Computed values

With r²SCAN+rVV10, we obtain for a C atom (bonded to 2 H, O and C) of intact adsorbed EtOH on clean CoSi₂(111) surface with Si–Co–Si trilayer termination (coverage 0.91 per nm²) a carbon–hydrogen bond length of 1.09 Å, a carbon–oxygen bond length of 1.48 Å, a bond distance R(C–C) of 1.50 Å and a vertical distance above the highest heavy atom of the adsorbate-free surface of 2.7 Å.